First-principles data

Task: estimate the PBEsol+DMFT result for MgTaRuAu (F-43m, No. 216).
Answer: largest lasting moment of a d shell in the paramagnet 0.192 μB, largest instantaneous moment of a d shell 1.456 μB and mass enhancement of the quasiparticles 1.119